Simulation summary

Formula; Symmetry; System; Functional; Result; lab value
rhombohedral C2CdO6Zn; R32; periodic 2/2 multilayer; MACE-MPA-0 (machine-learned potential); heat of formation -1.55 eV atom⁻¹; -
GaSe (gallium monoselenide); -; atomically thin sheet, 2L, parallel, top-layer Se over bottom-layer Ga; LDA; calculated band gap 1.38 eV; -
cubic perovskite lanthanum aluminium oxide; -; -; HSEsol; calculated band gap 4.82 eV; LaAlO3 (amorphous): band gap 5.6 eV
orthorhombic GePbSiSn; Pmm2; periodic 1/1 multilayer; PBE; calculated band gap 0.00 eV; -